Simulation summary

When the (112̄0) face of trigonal SnPd₃Mg₂ (space group #164) (thickness t = 11.3 Å) is calculated with AM05, the DOS near EF (about ±0.2 eV) is 0.398 states/eV per atom.
When the (110) surface of LiMoOsAl (space group F-43m) (6.4 Å film) is calculated with r2SCAN+SOC, the workfunction is 4.06 eV.
When a neutral C vacancy (next to 5 Nb and 1 Ti) in triclinic TaNb₄TiC₆ (space group #1) (pure-element reservoirs, 36-atom supercell) is calculated with r²SCAN, the defect formation enthalpy ΔHf is 0.33 eV.
We ran HSE on hexagonal SnAl₅Sr₃Ba₂ (space group #187) and found that its DOS near EF (about ±0.4 eV) is 0.267 states/eV per atom.
We ran r²SCAN on orthorhombic Pt₃FeMn₄ (space group #47) and found that its DOS near EF (about ±0.4 eV) is 0.422 states/eV per atom, its spin polarisation near the Fermi level is -3.99 % and its largest local spin magnetic moment μ_spin is 3.961 μB.
When an O substitutional on F (site 1 of 2) in tetragonal CdKFr₂F₆ (space group #87) (on 1 of 18 sublattice sites) is calculated with r2SCAN+D3(BJ)-ATM (remark: doubtful: the average over energy may be far from the value at the Fermi level itself, and can even change the other way), the DOS near EF (about ±0.4 eV) is 0.610 states/eV per atom.
We ran WC on a Hf substitutional on Ta in cubic TaTiBa₂O₆ (space group #225) (on 1 of 4 sublattice sites) and found that its DOS near EF (about ±0.4 eV) is 0.204 states/eV per atom.
We ran GGA-PBEsol on the (010) surface of KCNS (space group Pbcm) (9.9 Å film) and found that its computed Eg is 4.16 eV.